First-principles data

atomic S adsorbed on α-cristobalite SiO2(101) with 4.9 single silanols per nm², coverage 0.61 per nm², reacted: SOH (with OH from the surface, on Si) | HSE06-D3//r2SCAN+rVV10 (remark: the same calculation in r2SCAN+rVV10 missed its lab check; other products may be lower) | adsorption energy with surface reaction, referenced to the gas-phase molecule (exothermic negative) -1.54 eV
indium gallium zinc oxide (space group P2/m, monoclinic), vacancy–W defect pair (v_Zn–W_In), ordered cation distribution, stable (not metastable) configuration for each charge state | HSEsol (remark: not checked against measurements) | algebraically smallest eigenvalue of P_ij, the elastic dipole tensor, in the +1 charge state with E_F at the valence-band edge (positive if the crystal expands) -9.4 eV | elastic dipole P_mid (intermediate eigenvalue, positive for outward expansion of the crystal), charge +1, E_F = VBM -2.8 eV | largest principal elastic dipole component, q = +1, Fermi level referenced to and set at the VBM (positive sign for lattice dilation) -1.3 eV